crystal & symmetry & method & total energy with respect to the R3 structure [meV atom⁻¹] \\
\hline
silver sulfobromide (Ag$_{3}$SBr) & Fmm2 & LDA & 21.00 \\